Formula & Space group & Functional & Result & lab value \\
\hline
MgMnO$_2$(OH)$_2$ & Pm & r2SCAN meta-GGA & average volume per atom 7.8 Å3/atom & - \\
ThCoSi & Cmcm & DFT (PBE) & average volume per atom 19.1 Å3/atom & - \\
ordered CrSI$_{0.5}$Cl$_{0.5}$ & Pmm2 & r2SCAN+rVV10 & average volume per atom 22.8 Å3/atom & - \\
PdTe2 & P-3m1 & vdW-DF-cx & E$_{form}$ -0.34 eV/atom & formation enthalpy -75.75 kJ/mol (298.15 K, solution calorimetry) \\
PbTa$_3$S$_6$ & P6$_3$/mcm & r2SCAN meta-GGA & average volume per atom 21.8 Å3/atom & - \\
Li$_5$CuAs$_2$ & Pmmn & r2SCAN+rVV10 & magnetization M 0.00 Bohr magnetons per atom & - \\
K$_4$WO$_4$Te & Cm & r2SCAN+rVV10 & average volume per atom 30.0 Å3/atom & - \\
Lu$_2$ZnPtO$_6$ & P2$_1$/c & r2SCAN meta-GGA & modulus of elasticity in shear 61 GPa; Young modulus 164 GPa & - \\